r2SCAN+SOC predicts that a neutral missing In atom (VIn) (next to 2 In, 6 Ni and 1 Sn) in In1 Ni2 Sn1 (space group Pmm2) (pure-element reservoirs, 24-atom supercell) has an energy of formation of 1.81 eV. r2SCAN+rVV10 gives a neutral O interstitial in La6CO5 (space group C2/m) (36-atom cell, from the pure elements) (remark: doubtful: it includes the strain energy of another functional's geometry) an energy of formation of -4.26 eV. PBEsol gives a neutral missing Ni atom (VNi) (4-fold site) in La2 Ni3 Zn5 (space group P-4m2) (pure-element reservoirs, 30-atom supercell) an energy of formation of 0.99 eV. r2SCAN+D3(BJ)-ATM predicts that a neutral missing Zr atom (VZr) in a sheet of S8 Ti1 Zr3 (pure-element reservoirs, 36-atom supercell) (remark: doubtful: it includes the strain energy of another functional's geometry) has an energy of formation of 7.06 eV. SevenNet-0 (machine-learned potential) gives a neutral missing C atom (VC) (site 1 of 2) in C3 O2 Zr6 (space group C2/m) (pure-element reservoirs, 33-atom supercell) an energy of formation of 2.23 eV. PET-OMAD-S (machine-learned potential) predicts that a neutral Pd vacancy in PtPdSi (space group Pnma) (24-atom cell, from the pure elements) has an energy of formation of 1.38 eV. r2SCAN gives a neutral missing Ga atom (VGa) in Co1 Ga1 Pt1 Ti1 (space group R3m) (pure-element reservoirs, 32-atom supercell) an energy of formation of 3.22 eV. r2SCAN+rVV10 predicts that a neutral H interstitial in Ba2CoSi2O7 (space group C2/c) (24-atom cell, from the pure elements) has an energy of formation of 1.71 eV. r2SCAN+SOC predicts that a neutral Cu-on-Mg antisite in MgAu5Cu4 (space group P4/mmm) (40-atom cell, from the pure elements) (remark: doubtful: it includes the strain energy of another functional's geometry) has an energy of formation of 1.19 eV. r2SCAN predicts that a neutral Pt vacancy (11-fold site) in Pt5SnP (space group P4/mmm) (28-atom cell, from the pure elements) has an energy of formation of 0.48 eV. PBEsol predicts that a neutral missing Br atom (VBr) (10-fold site) in Br4 Ra1 Sr1 (space group R-3m) (pure-element reservoirs, 24-atom supercell) has an energy of formation of 4.05 eV. PBEsol gives a neutral As antisite on the Ni site (AsNi) in As1 Nb4 Ni1 (space group P4/mcc) (pure-element reservoirs, 24-atom supercell) an energy of formation of -1.19 eV. HSE06 gives a neutral Pt self-interstitial (Pt_i) in Al4 Ga1 Pt1 (space group Fddd) (pure-element reservoirs, 24-atom supercell) (remark: doubtful: it includes the strain energy of another functional's geometry) an energy of formation of -0.99 eV. HSE06 gives a neutral missing Sc atom (VSc) (site 2 of 4) in In3 N8 Sc5 (space group P2/m) (pure-element reservoirs, 32-atom supercell) (remark: doubtful: it includes the strain energy of another functional's geometry) an energy of formation of 11.14 eV. PBEsol gives a neutral missing Pt atom (VPt) (5-fold site) in Ga4 Pt3 Sn1 Sr2 (space group P-4m2) (pure-element reservoirs, 30-atom supercell) an energy of formation of 2.21 eV. r2SCAN gives a neutral missing O atom (VO) (site 3 of 4) in Mg1 Ni1 O7 P2 (space group C2) (pure-element reservoirs, 33-atom supercell) an energy of formation of 4.56 eV.